RPBE on rescaled r²SCAN geometries run on Ni₂Si (Pnma), Cl trapped at a vacancy of Si, Cl at a site neighboring 9 Ni (remark: not checked against measurements; the small cell strains the interstitial, raising its energy) finished: ZPE-uncorrected E_bind(Cl_i–vacancy) with attraction taken as positive = 3.82 eV, vacancy trap binding energy for the chlorine interstitial (attraction positive, r2SCAN ZPVE included) = 3.84 eV
r²SCAN+rVV10 on rescaled r²SCAN geometries run on Ni₂Al₃ (P3̄m1), Cl trapped at a vacancy of Al, lowest of the inequivalent Al sites, Cl neighbours 3×Al and 1×Ni, host Ni off-lattice (remark: not checked against measurements; the lowest interstitial has a host atom off its site, which may take a high barrier to reach; in the undisturbed crystal it would dissolve less, bind to vacancies much more strongly and perhaps move faster; includes the vacancy's move to another kind of site) finished: ZPE-uncorrected E_bind(Cl_i–vacancy) with attraction taken as positive = 2.58 eV, vacancy trap binding energy for the chlorine interstitial (attraction positive, r2SCAN ZPVE included) = 2.58 eV